{"formula": "amorphous Si3N4 with 4.3 × 10¹⁴ F/cm² and 4.3 × 10¹⁴ NH/cm²", "case": "inhibitor layer of butanethiol (bound by BuSH → C4H9S* + H*, opening a bond of the surface), supercell area 1.16 nm², surface density 0.9 molecules per nm²", "xc": "r2SCAN+rVV10", "remark": "one patch of a glass that a learned potential made; sensitive to the site; the slab has a lower form; this layer may not form", "average length of the S–Si bonds anchoring the molecules to the surface [Å]": 2.10, "mean Bader (QTAIM) charge of a molecule's largest adsorbed fragment [e]": -0.69, "change in cell dipole moment relative to the uninhibited surface, positive with the positive end outward [e Å]": 0.21}
{"formula": "amorphous SiO2 with 4.1 OH per 100 Å² of surface", "case": "full inhibitor layer of butanethiol (bound by BuSH + OH* → C4H9S* + H2O), supercell area 1.45 nm², surface density 3.4 molecules per nm²", "xc": "r2SCAN+rVV10", "remark": "one patch of a glass that a learned potential made; the full layer is unfavourable at 200 °C and 100 Pa; the slab has a lower form; this layer may not form", "average length of the S–Si bonds anchoring the molecules to the surface [Å]": 2.11, "mean Bader (QTAIM) charge of a molecule's largest adsorbed fragment [e]": -0.69, "change in cell dipole moment relative to the uninhibited surface, positive with the positive end outward [e Å]": 0.63}